Calculated properties

We ran r2SCAN+rVV10 on HCOOH adsorbate on a dried a-SiO2 slab with strained, exposed Si and 1.4 free OH groups/nm² (molecular adsorption, coverage 0.69 nm⁻²) (remark: one small patch, and a learned potential made the glass; the surface is metastable, as it has a lower form; at best metastable, as a reacted form is lower in r2SCAN+rVV10) and found that its surface deformation energy is 0.80 eV, its E(adsorbate in adsorbed geometry) − E(relaxed free adsorbate) is 0.12 eV, its interaction energy (E_int) of the distorted fragments, adsorbate and surface is -1.93 eV, its adsorption energy contribution from nonlocal vdW correlation is -0.16 eV, its ΔZPE of adsorption is 0.08 eV and its highest harmonic wavenumber of the adsorbate is 3680 1/cm.
We ran HSE06 on r2SCAN geometries on an O atom (of a hydroxyl; neighbours Zn at 1.97 Å (which has 4 O), Zn at 2.05 Å (4 O), In at 2.23 Å (6 O); H at 0.988 Å; 0.99 Å from the defect) at interstitial H (charge +1; as a hydroxyl; nearest metals In at 2.3 Å, Zn at 2.4 Å, Zn at 2.4 Å, Ga at 2.7 Å and In at 2.8 Å) in amorphous phase of InGaZnO4 (3 K/ps quench) (remark: such values missed their lab check; a learned potential made the glass; includes a lasting rearrangement of the glass) and found that its nuclear quadrupole coupling constant C_Q of ¹⁷O is -4.43 MHz and its asymmetry parameter of the nuclear quadrupole interaction is 0.21.
We ran r2SCAN molecular dynamics on the recoil ejection of Si from the surface of clean Si(100) surface with the p(2×2) buckled-dimer reconstruction (kick along the outward normal to the Si atom, which has 4 Si-Si bonds to the surface and lies 1.46 Å below the highest atom, 1.18 nm² cell at 0 K, one trajectory after a recoil of 10.49 eV) and found that its vertical rise Δz of Si at 6.46 fs is 0.54 Å, its vertical rise Δz of Si at 13.54 fs is 1.07 Å, its vertical rise Δz of Si at 20.03 fs is 1.51 Å, its vertical rise Δz of Si at 28.39 fs is 2.02 Å, its vertical rise Δz of Si at 37.37 fs is 2.53 Å and its vertical rise Δz of Si at 47.3 fs is 3.04 Å.
We ran r2SCAN + defect scattering theory on W on Ir's site in Ir in Fm-3m (remark: spin-orbit coupling would change it) and found that its Δρ0/c in the dilute limit is 2.14 μΩ cm per at.%.
We ran HSE06 on r2SCAN+rVV10 geometries on an isolated slab with 6 metal-atom layers built from bulk ferroelectric Pca21 HfO2 in the (001) orientation (polar axis c, positive face has 1 O swapped out for N and negative face gains an equal number of H⁺ per 26 Å² cell) (remark: not checked against measurements; sensitive to the arrangement of H; the k-mesh can miss a band edge) and found that its electron affinity from the bulk CBM at the positive polar surface is 2.02 eV and its Eea relative to the bulk conduction-band edge (negatively polarised face) is 1.38 eV.
When the reaction Hf(NMe2)4 → C8H23HfN4* + H* (by C-H scission; Hf(NMe2)4 = tetrakis(dimethylamido)hafnium) at a full inhibitor layer of benzotriazole (bound by benzotriazole → C6H5N3*; 1.9 per nm²), less one molecule per cell, on clean (0001) facet of Ru (in-plane cell area 1.57 nm², pressure of the gas 10 Pa) is calculated with transition-state theory on r2SCAN+rVV10 (remark: not checked against measurements; with estimated vibrations), the log10 of the net rate per site in s⁻¹ at 150 °C, for this reaction in the absence of competing ones is 4.1, the log10 of the net rate per site in s⁻¹ at 250 °C, for this reaction in the absence of competing ones is 4.1 and the log10 of the net rate per site in s⁻¹ at 350 °C, for this reaction in the absence of competing ones is 4.0.
We ran rev-vdW-DF2 on substitutional Mo at the Ni site 0.2 Å below the Al/Ni-terminated NiAl(110) surface and found that its Mo z-coordinate relative to the top atoms of the clean slab (positive towards vacuum) is 0.04 Å, its off-center displacement of Mo is 0.24 Å, its distance between Mo and the closest Al atom is 2.58 Å, its distance between Mo and the closest Ni atom is 2.91 Å, its Bader effective charge of Mo is -1.49 e and its maximum atomic displacement d_max in the host is 0.11 Å.
When BaZnPb in P63/mmc, no. 194 (relaxed using the r2SCAN functional) is calculated with PBEsol + Boltzmann transport with a constant relaxation time (remark: the same calculation in r2SCAN missed its lab check on Hall coefficients for a constant mean free path; a component's sign depends on the scattering that is assumed; so anisotropic that a polycrystal's value can lie far from the mean), the normal Hall coefficient at 295 K (low field along a, negative for n-type conduction) is -11.1 ×10⁻¹⁰ m³/C, the initial slope dρ_H/dB of the ordinary Hall resistivity at 295 K for B ∥ c (negative if electron-like) is -152 ×10⁻¹⁰ m³/C and the ordinary RH at 295 K (low-field limit, directional average, negative if electron-like) is -57.9 ×10⁻¹⁰ m³/C.